r²SCAN predicts that the 108 O atoms in amorphous indium gallium oxide with an atomic In:Ga ratio of 1:5 (melt-quench model no. 6, without defects) (remark: not checked against measurements; a learned potential made the glass) has an atom-to-atom spread (1σ) of the initial-state O 1s shift of 0.42 eV, a minimum minus mean O 1s binding energy in the initial-state approximation of -1.49 eV and a most positive initial-state O 1s chemical shift from the average binding energy of these oxygen atoms of 0.89 eV.